Computed values

Within MACE-MPA-0 (machine-learned potential), Sr2HfZrO6 (I4/m) is found to have a heat of formation of -3.47 eV atom⁻¹. Within rSCAN, Al3PAs2 (Cmc21) is found to have a heat of formation of -0.68 eV atom⁻¹. Zr5C2N3 (R-3m) was studied in DFT (PBEsol), where its heat of formation equals -1.59 eV atom⁻¹. Within DFT (PBE), Ge2STe (P4/mmm) is found to have a heat of formation of -0.06 eV atom⁻¹. Within PBE+U, FeB2O4F (P1) is found to have a heat of formation of -2.45 eV atom⁻¹. Al4TeSeS2 (P3m1) was studied in PET-OMat-S+D3(BJ) (machine-learned potential), where its heat of formation equals -0.64 eV atom⁻¹. Within DFT (PBEsol), Ba4HfSnNb2O12 (P4/mmm) is found to have a heat of formation of -2.92 eV atom⁻¹. Within DFT (r2SCAN), Ti3WCo8 (R3m) (remark: doubtful: it includes the strain energy of another functional's geometry) is found to have a heat of formation of -0.05 eV atom⁻¹. Within PET-OMat-S (machine-learned potential), Li5HfP3 (C2/c) is found to have a heat of formation of -0.82 eV atom⁻¹. Within DFT (LDA), GeHfO4 (P21) (remark: doubtful: it includes the strain energy of another functional's geometry) is found to have a heat of formation of -2.69 eV atom⁻¹. Ga5Sb4Bi (I-4m2) was studied in PET-OMAD-S (machine-learned potential), where its heat of formation equals -0.09 eV atom⁻¹. Within PET-OMat-S (machine-learned potential), CdHgS2 (R3m) is found to have a heat of formation of -0.38 eV atom⁻¹.